Calculated properties

Within HSE06-D3(BJ)//r2SCAN+rVV10 with a CCSD(T) cluster correction, the reaction O-Si(NMe2)3* + NH3 → O-Si(NH2)(NMe2)2* + HNMe2 (co-reactant's ligand exchange; following O-H* + Si(NMe2)4 → O-Si(NMe2)3* + HNMe2; the grafted Si is bonded to one O of the surface) on α-cristobalite SiO2(101) with a single-silanol surface concentration of 4.9 × 10¹⁴ cm⁻² (1.63 nm² supercell) (remark: r2SCAN+rVV10 missed its lab check on barriers; a higher saddle may lie on the way) is found to have an E(TS) − E(adsorbed reactants) of 1.50 eV, an energy of the transition state with respect to the infinitely separated reactants of 0.90 eV and a ΔE‡_rev (adsorbed products → TS) of 1.44 eV.